According to PBE, rhombohedral NbCuO3 (R-3c) (ε_biax = +2% in the (0001) plane) has an energy relative to the unstrained cell of 7.926 meV/atom.
At the PBEsol level, trigonal ordered Ge0.375Si0.625 (P3m1) ((0001) plane strained biaxially by -1.5%, remaining dimensions unchanged) shows an energy relative to the unstrained cell of 6.825 meV/atom and a mean in-plane stress, positive in tension of -3.546 GPa.
According to GFN1-xTB (tight binding), Pb5STe4 (I4/mmm) (+1.5% uniaxial strain along [100]) has an energy relative to the unstrained cell of 0.505 meV/atom and a uniaxial stress, positive in tension of 0.456 GPa.
At the PBEsol level, Co6ZrSiGe5 (P6mm) (+1.5% biaxial strain in the (0001) plane) shows an energy relative to the unstrained cell of 6.102 meV/atom and a mean in-plane stress, positive in tension of 5.161 GPa.
At the PBE level, monoclinic Zn4MgCaAs4 (P2/m) (shear strain of +1.5% between the [100] and [010] directions) shows an energy relative to the unstrained cell of 0.277 meV/atom and a shear stress of 0.283 GPa.
According to rev-vdW-DF2, rhombohedral ordered Hg0.5Zn0.5Te (R3m) (shear strain of +3% between the [1-100] and [0001] directions) has an energy relative to the unstrained cell of 1.110 meV/atom and a shear stress of 0.368 GPa.
At the PBEsol level, rock-salt LaAs (Fm-3m) (+1% uniaxial strain along [110]) shows an energy relative to the unstrained cell of 0.749 meV/atom and a uniaxial stress, positive in tension of 0.869 GPa.
At the PET-MAD-S 1.6 (machine-learned potential) level, C14 Al2Hf (ε_biax = -0.8% in the (0001) plane) shows an energy relative to the unstrained cell of 1.826 meV/atom and a mean in-plane stress, positive in tension of -2.184 GPa.
At the MACE-MPA-0 (machine-learned potential) level, a two-dimensional crystal of vanadium(III) oxybromide (biaxial in-plane strain ε = +0.75%) shows an energy relative to the unstrained cell of 1.107 meV/atom and a mean in-plane stress, positive in tension of 1.046 N/m.
At the PBEsol level, cubic Hf2SiN4 (Fd-3m) ((111) plane strained biaxially by +3%, remaining dimensions unchanged) shows an energy relative to the unstrained cell of 34.90 meV/atom and a mean in-plane stress, positive in tension of 15.55 GPa.
At the PBEsol level, WMoSi4 (P2) (+2% biaxial strain in the (001) plane) shows an energy relative to the unstrained cell of 16.45 meV/atom and a mean in-plane stress, positive in tension of 9.687 GPa.
At the SevenNet-l3i5 (machine-learned potential) level, orthorhombic ordered Hf0.25Zr0.25Ti0.5N (Pmmm) ((010) plane strained biaxially by +1.6%, remaining dimensions unchanged) shows an energy relative to the unstrained cell of 10.27 meV/atom and a mean in-plane stress, positive in tension of 9.090 GPa.
According to PBEsol, rhombohedral B2NP (R3m) ((0001) plane strained biaxially by -2.4%, remaining dimensions unchanged) has an energy relative to the unstrained cell of 17.91 meV/atom and a mean in-plane stress, positive in tension of -13.95 GPa.
According to PET-OMat-S (machine-learned potential), Ag5NiSn2 (Pmm2) (+2% uniaxial strain along [100], other dimensions held) has an energy relative to the unstrained cell of 2.586 meV/atom and a uniaxial stress, positive in tension of 2.195 GPa.
According to PET-OMAD-S (machine-learned potential), β-tridymite SiO2 (P63/mmc) (+0.8% uniaxial strain along [0001]) has an energy relative to the unstrained cell of 0.672 meV/atom and a uniaxial stress, positive in tension of 1.576 GPa.
According to AM05, sphalerite-type cadmium telluride (+3.6% strain along the [001] axis, no transverse cell relaxation) has an energy relative to the unstrained cell of 6.223 meV/atom and a uniaxial stress, positive in tension of 1.754 GPa.
According to PET-MAD-S 1.6 (machine-learned potential), NbCr2Si6 (C222) (+1% biaxial strain in the (001) plane) has an energy relative to the unstrained cell of 2.833 meV/atom and a mean in-plane stress, positive in tension of 3.533 GPa.
According to PET-OMat-S (machine-learned potential), monoclinic VHfO4 (P2_1) (ε_biax = +3% in the (010) plane) has an energy relative to the unstrained cell of 15.97 meV/atom and a mean in-plane stress, positive in tension of 7.244 GPa.
According to PBE, monoclinic ordered Mg0.5Cd0.25Zn0.25Se (Pm) (+2% uniaxial strain parallel to [100]) has an energy relative to the unstrained cell of 2.105 meV/atom and a uniaxial stress, positive in tension of 1.281 GPa.
At the r2SCAN level, orthorhombic Sn8AuSb (C222) ((001) plane strained biaxially by -2.4%, remaining dimensions unchanged) shows an energy relative to the unstrained cell of 10.79 meV/atom and a mean in-plane stress, positive in tension of -2.883 GPa.
At the PET-OMAD-S (machine-learned potential) level, orthorhombic GeSi2 (Imm2) (ε_biax = +0.8% in the (001) plane) shows an energy relative to the unstrained cell of 1.078 meV/atom and a mean in-plane stress, positive in tension of 1.023 GPa.
According to r2SCAN, orthorhombic ordered ZnS0.6Se0.2Te0.2 (Imm2) (ε_biax = -1.5% in the (001) plane) has an energy relative to the unstrained cell of 2.859 meV/atom and a mean in-plane stress, positive in tension of -0.961 GPa.
At the PBE level, rhombohedral ordered Al0.5Ga0.5F3 (R-3) (ε_biax = +2.25% in the (0001) plane) shows an energy relative to the unstrained cell of 0.903 meV/atom and a mean in-plane stress, positive in tension of 1.194 GPa.
At the GFN1-xTB (tight binding) level, rhombohedral ordered Si0.5Ge0.25Sn0.25 (R3m) (-1% uniaxial strain parallel to [0001]) shows an energy relative to the unstrained cell of 0.909 meV/atom and a uniaxial stress, positive in tension of -1.179 GPa.